| formula | system | functional | remark | result |
|---|---|---|---|---|
| Si vacancy close to the SiO₂/strained Si₀.₇₅Ge₀.₂₅(110) interface (in-plane lattice constant of Si) | 2.9 Å into the Si0.75Ge0.25 from interface 1, at a site bonded to 2 Ge + 2 Si | r2SCAN | one site in one model; a metastable level in HSE06; the carrier is trapped on other atoms nearby; the same calculation in HSE06 missed its lab check | thermodynamic charge transition level ε(-1/-2) referenced to the Si₀.₇₅Ge₀.₂₅ valence band maximum 0.45 eV |
| a Ge vacancy near the interface of HfO2/SiO2 on Si0.75Ge0.25(001) strained to Si | 1.7 Å into the Si0.75Ge0.25 from interface 4, the lower (001) face of Si0.75Ge0.25 against SiO2, at a site bonded to 4 Si | HSE06 | one site in one model; one charge is only metastable; the defect moves or rebonds away from this site; includes a wider rearrangement of the stack; this method missed its lab check | thermodynamic charge transition level ε(0/-2) referenced to the Si₀.₇₅Ge₀.₂₅ valence band maximum 1.24 eV; thermodynamic transition level (0/-2), energy below the conduction band edge of Si₀.₇₅Ge₀.₂₅ -0.33 eV; defect level (0/-2) above E_V of a-HfO₂ 4.74 eV; E_CBM(a-HfO₂) − ε(0/-2) 0.82 eV; defect level (0/-2) above E_V of a-SiO₂ 5.31 eV; E_CBM(a-SiO₂) − ε(0/-2) 2.17 eV |